{"formula": "Mn3O2F4", "sg": "P21/c, No. 14", "xc": "r²SCAN+U", "mean Bader charge on manganese atoms [e]": 1.83, "mean Bader charge on oxygen atoms [e]": -1.17, "mean Bader charge on fluorine atoms [e]": -0.79}
{"formula": "BaMg2MnTe4", "sg": "Cmcm, No. 63", "xc": "HSE06", "calculated direct band gap [eV]": 1.79, "calculated Eg^SOC [eV]": 1.65}
{"formula": "SrScIn2", "sg": "P4/mmm, No. 123", "xc": "r²SCAN", "N(EF) [per eV per atom]": 0.38}
{"formula": "Rb3W2Cl9", "sg": "P63/mmc", "xc": "r²SCAN+U+rVV10", "effective mass of electrons [m_0]": 4.50}
{"formula": "Cu2Se3O6", "sg": "P-1, No. 2", "xc": "r²SCAN+rVV10", "ΔHf [eV atom⁻¹]": -0.62}
{"formula": "BaPdAl", "sg": "P4/nmm, No. 129", "xc": "r²SCAN+rVV10", "real part of the dielectric function at 633 nm": -10, "ε2 at 633 nm": 13}
{"formula": "Ba2MgAg3In4", "sg": "P-4m2", "xc": "r²SCAN", "energy width ΔE of the hyperbolic window [eV]": 0.00, "average imaginary part of the interband relative permittivity (800–2500 nm)": 29}
{"formula": "BiCrS2", "sg": "P21/m", "xc": "r²SCAN+rVV10", "average volume of bismuth atoms by Bader partitioning [Å^3]": 30.3, "average volume of chromium atoms by Bader partitioning [Å^3]": 9.4, "average volume of sulfur atoms by Bader partitioning [Å^3]": 23.2}
{"formula": "RbLuCuSe3", "sg": "Cmcm, No. 63", "xc": "r²SCAN+rVV10", "ΔHf [eV atom⁻¹]": -1.35}
{"formula": "Pt4B3", "sg": "C2/c, No. 15", "xc": "r²SCAN", "elastic constant C46 [GPa]": 23.7}
{"formula": "Y2BiAs", "sg": "P63/mmc", "xc": "r²SCAN+rVV10", "interband part of Im ε(ω) at a photon energy of 3 eV": 15, "interband part of Im ε(ω) at a photon energy of 5 eV": 8.7}
{"formula": "Pd3Cu2Au4", "sg": "C2/m, No. 12", "xc": "r²SCAN", "cell volume per atom [Å^3/atom]": 15.4}
{"formula": "La3SbAs", "sg": "Pnma, No. 62", "xc": "r²SCAN+rVV10", "size of the As NMR quadrupolar coupling CQ [MHz]": 32.5, "maximum arsenic nuclear quadrupole resonance (NQR) frequency [MHz]": 16.3}
{"formula": "Ti6Si2P", "sg": "P-62m, No. 189", "xc": "r²SCAN", "interband part of Im ε(ω) at a photon energy of 0.5 eV": 58, "interband part of Im ε(ω) at a photon energy of 0.75 eV": 43, "interband part of Im ε(ω) at a photon energy of 1 eV": 34, "interband part of Im ε(ω) at a photon energy of 1.25 eV": 46, "interband part of Im ε(ω) at a photon energy of 1.5 eV": 39, "interband part of Im ε(ω) at a photon energy of 2 eV": 17}
{"formula": "Ce3CI5", "sg": "P-1, No. 2", "xc": "HSE06", "calculated direct band gap [eV]": 0.77}
{"formula": "K3Ir2H9", "sg": "P63/mmc, No. 194", "xc": "r²SCAN", "ΔHf [eV atom⁻¹]": -0.40}
{"formula": "ZnTe6O13", "sg": "R-3, No. 148", "xc": "r²SCAN", "effective mass of holes in the a–b plane [m_0]": 3.6, "c-axis hole mass mh,c [m_0]": 9.9}
{"formula": "Sc2TiNi9", "sg": "P4/mmm, No. 123", "xc": "r²SCAN", "interband part of Im ε(ω) at a photon energy of 3 eV": 22, "interband part of Im ε(ω) at a photon energy of 5 eV": 7.9}
{"formula": "SrMgCu4", "sg": "F-43m, No. 216", "xc": "r²SCAN", "reflectivity (450 nm) [%]": 51, "reflectivity (550 nm) [%]": 65, "reflectivity (633 nm) [%]": 70, "reflectivity (650 nm) [%]": 71}
{"formula": "Ni2GaSi3", "sg": "C2221, No. 20", "xc": "r²SCAN", "remark": "metallic, and in good metals electrons carry most of the heat", "ratio of bulk to shear moduli (K/G)": 1.63, "speed of sound (longitudinal) [km s⁻¹]": 7.19, "transverse elastic wave velocity vt [km s⁻¹]": 4.17, "Debye-averaged speed of sound [km s⁻¹]": 4.63, "Debye characteristic temperature [K]": 586, "minimum lattice thermal conductivity κ_min [W/m-K]": 1.6}
{"formula": "CaLa4Mg", "sg": "P4/mmm, No. 123", "xc": "r²SCAN", "plasma frequency [eV]": 2.29, "√⟨v_F²⟩ [×10⁵ m/s]": 2.75, "interconnect figure of merit ρλ [×10⁻¹⁶ Ω m²]": 27.7, "ωp,min [eV]": 2.17, "highest plasma frequency ωp in any direction [eV]": 2.35, "ρλ along the most favorable axis [×10⁻¹⁶ Ω m²]": 26.8}
{"formula": "SrAg2Zn10", "sg": "Fmmm, No. 69", "xc": "r²SCAN", "interband part of Im ε(ω) at a photon energy of 0.5 eV": 129, "interband part of Im ε(ω) at a photon energy of 0.75 eV": 78, "interband part of Im ε(ω) at a photon energy of 1 eV": 44, "interband part of Im ε(ω) at a photon energy of 1.25 eV": 29, "interband part of Im ε(ω) at a photon energy of 1.5 eV": 26, "interband part of Im ε(ω) at a photon energy of 2 eV": 18}
{"formula": "ZnSn2O2(PO4)2", "sg": "Fdd2, No. 43", "xc": "r²SCAN", "electric field gradient Vzz at P [×10²¹ V/m²]": 2.45, "electric field gradient asymmetry η at the phosphorus nucleus": 0.63}
{"formula": "CaLa2SiN", "sg": "P4/mmm, No. 123", "xc": "r²SCAN", "distance between the nearest calcium and nitrogen atoms [Å]": 2.40, "distance between the nearest lanthanum and nitrogen atoms [Å]": 2.51, "distance between the nearest lanthanum and silicon atoms [Å]": 3.47}